Calculated properties

According to r²SCAN, an O atom (bonded to 4 Zn; 2.91 Å from the defect) at an O vacancy (charge +2; the missing O was bonded to 2 In, 1 Ga and 1 Zn; nearest metals Zn at 2.0 Å, In at 2.4 Å, Ga at 2.6 Å, In at 2.8 Å and Zn at 3.2 Å) in amorphous InGaZnO4 (cooled at 3 K/ps) (remark: not checked against measurements; a learned potential made the glass; without the cell's charged background, about 0.2 eV higher per unit of positive charge; with the core hole its sign may differ) has an initial-state O 1s binding-energy shift (relative to its element's mean in the defect-free film) of -0.18 eV and an initial-state O 1s binding-energy shift (relative to the same atom without the defect) of 0.18 eV.